At the HSE06 on r2SCAN geometries level, the metal atom (of those within 4 Å) whose 1s level changes most at interstitial H (charge +1) in a-InGaZnO4 (cooling rate 270 K/ps) (remark: such values missed their lab check; a learned potential made the glass; some sites include a lasting rearrangement of the glass) shows a magnitude of the ⁷¹Ga quadrupole coupling constant C_Q, averaged over 12 sites where the metal is Ga of 18.4 MHz, a lowest gallium-71 quadrupolar coupling magnitude C_Q across 12 sites where the atom is gallium of 7.1 MHz, a greatest absolute value of e²qQ/h (C_Q) for ⁷¹Ga among 12 such sites occupied by gallium of 29.3 MHz, a standard deviation (1σ) of the magnitude of the ⁷¹Ga quadrupolar coupling constant C_Q over 12 sites where that atom is Ga of 6.6 MHz, a size of the quadrupole coupling C_Q of ⁷¹Ga (mean over the 9 sites where it's bonded to 4 O) of 17.6 MHz and a size of the quadrupole coupling C_Q of ⁷¹Ga (mean over the 3 sites where it's bonded to 5 O) of 20.9 MHz.